DFT results

Cd$_4$HgS$_3$Te$_2$ (space group #8), selenium-for-tellurium substitution ($\mathrm{Se_{Te}}$) (next to 2 Cd and 2 Hg), 1 out of 6 by r²SCAN -> lattice parameter a 14.37 Å, unit-cell edge length b 4.337 Å, unit cell dimension c 10.59 Å, avg. dopant–NN distance (4 neighbors) 2.679 Å, relative variation of the volume per atom -1.243 %
Rb$_2$TeBr$_6$ (space group #87) by MACE-MPA-0+D3(BJ) (machine-learned potential) -> volume 35.2 Å³/atom